Q: What does EAM (force field) give for PtNi3 (No. 139)?
A: The shear modulus (Hill average) is 69.66 GPa, the Young's modulus (Hill average) is 188.1 GPa, the elastic constant C11 is 260.0 GPa, the elastic constant C12 is 183.6 GPa, the elastic constant C13 is 183.1 GPa and the elastic constant C33 is 261.8 GPa.

Q: What does PET-OMat-S (machine-learned potential) give for AlInTa2O8 (Cm)?
A: The shear modulus (Hill average) is 55.31 GPa, the Young's modulus (Hill average) is 149.4 GPa, the Poisson's ratio (Hill average) is 0.351, the longitudinal speed of sound in a polycrystal is 6.086 km/s, the transverse speed of sound in a polycrystal is 2.916 km/s and the elastic Debye temperature is 410.6 K.

Task: estimate the PET-MAD-S 1.6 (machine-learned potential) result for ScHfIn (No. 129).
Answer: shear modulus (Hill average) 30.87 GPa, Young's modulus (Hill average) 80.55 GPa, elastic constant C11 98.49 GPa, elastic constant C12 64.21 GPa, elastic constant C13 37.98 GPa and elastic constant C33 141.7 GPa

Task: estimate the PET-OMat-S (machine-learned potential) result for ZrNiGe4 (P4/mmm).
Answer: shear modulus (Hill average) 48.66 GPa, Young's modulus (Hill average) 125.2 GPa, Poisson's ratio (Hill average) 0.286, longitudinal speed of sound in a polycrystal 4.912 km/s, transverse speed of sound in a polycrystal 2.689 km/s and elastic Debye temperature 339.9 K

Task: estimate the SevenNet-0+D3(BJ) (machine-learned potential) result for ScSiTe3 (No. 148).
Answer: shear modulus (Hill average) 11.32 GPa, Young's modulus (Hill average) 30.27 GPa, elastic constant C11 60.29 GPa, elastic constant C12 24.60 GPa, elastic constant C13 19.46 GPa and elastic constant C33 39.20 GPa

Q: What does MACE-MPA-0 (machine-learned potential) give for ordered V3Te0.5Se0.5 (No. 147)?
A: The shear modulus (Hill average) is 52.68 GPa, the Young's modulus (Hill average) is 139.9 GPa, the highest zone-centre vibration of the computed cell is 175.6 cm⁻¹, the energy relative to the Pm-3 order is -18.03 meV/atom, the Poisson's ratio (Hill average) is 0.328 and the longitudinal speed of sound in a polycrystal is 5.183 km/s.

Q: What does SevenNet-l3i5+D3(BJ) (machine-learned potential) give for CsCuIrCl6 (No. 149)?
A: The shear modulus (Hill average) is 5.49 GPa, the Young's modulus (Hill average) is 15.21 GPa, the elastic constant C11 is 32.72 GPa, the elastic constant C12 is 20.39 GPa, the elastic constant C13 is 16.37 GPa and the elastic constant C33 is 28.95 GPa.

Q: What does r²SCAN give for TlYbSe2 (No. 194) (remark: 4f levels left out)?
A: The shear modulus (Hill average) is 25.35 GPa, the Young's modulus (Hill average) is 64.11 GPa, the elastic constant C11 is 80.04 GPa, the elastic constant C12 is 27.34 GPa and the elastic constant C13 is 27.77 GPa.

Q: What does PET-OMat-S (machine-learned potential) give for HfTa5Si4 (P4/m)?
A: The shear modulus (Hill average) is 108.1 GPa, the Young's modulus (Hill average) is 273.8 GPa, the elastic constant C11 is 335.7 GPa, the elastic constant C12 is 117.8 GPa, the elastic constant C13 is 137.5 GPa and the elastic constant C33 is 303.6 GPa.

Q: What does EAM (force field) give for Co12Ag3Pd (No. 187)?
A: The shear modulus (Hill average) is 52.84 GPa, the Young's modulus (Hill average) is 142.9 GPa, the elastic constant C11 is 233.4 GPa, the elastic constant C12 is 139.8 GPa, the elastic constant C13 is 110.7 GPa and the elastic constant C33 is 266.0 GPa.

Q: What does PET-MAD-S 1.6 (machine-learned potential) give for MgBeZn2Te4 (P3m1)?
A: The shear modulus (Hill average) is 21.72 GPa, the Young's modulus (Hill average) is 56.03 GPa, the elastic constant C11 is 75.25 GPa, the elastic constant C12 is 30.91 GPa, the elastic constant C13 is 23.16 GPa and the elastic constant C33 is 95.63 GPa.

Task: estimate the EAM (force field) result for Co2PtFe4 (No. 107) (remark: doubtful: it relaxed to a cell whose proportions differ from the given one's by over 8%).
Answer: shear modulus (Hill average) 77.57 GPa, Young's modulus (Hill average) 206.4 GPa, Poisson's ratio (Hill average) 0.331, longitudinal speed of sound in a polycrystal 5.284 km/s, transverse speed of sound in a polycrystal 2.659 km/s and elastic Debye temperature 392.2 K

Task: estimate the rev-vdW-DF2 result for H4SnNCl3 (No. 146).
Answer: shear modulus (Hill average) 5.12 GPa, Young's modulus (Hill average) 13.87 GPa, elastic constant C11 26.55 GPa, elastic constant C12 19.64 GPa and elastic constant C13 11.66 GPa

Task: estimate the SevenNet-l3i5 (machine-learned potential) result for WRh4 (I4/m).
Answer: shear modulus (Hill average) 83.12 GPa, Young's modulus (Hill average) 226.3 GPa, elastic constant C11 363.4 GPa, elastic constant C12 198.2 GPa, elastic constant C13 246.7 GPa and elastic constant C33 338.7 GPa

Task: estimate the SevenNet-l3i5+D3(BJ) (machine-learned potential) result for Cd5Hg2Se2Te5 (No. 160).
Answer: shear modulus (Hill average) 11.07 GPa, Young's modulus (Hill average) 30.43 GPa, elastic constant C11 59.41 GPa, elastic constant C12 33.31 GPa, elastic constant C13 28.47 GPa and elastic constant C33 62.97 GPa

Q: What does PET-OMat-S (machine-learned potential) give for In3PAs2 (No. 6) (Pm atomic arrangement with 44% mixed pairs)?
A: The shear modulus (Hill average) is 27.52 GPa, the Young's modulus (Hill average) is 69.99 GPa, the Poisson's ratio (Hill average) is 0.271, the Vickers hardness (empirical estimate) is 4.156 GPa, the longitudinal speed of sound in a polycrystal is 4.151 km/s and the transverse speed of sound in a polycrystal is 2.325 km/s.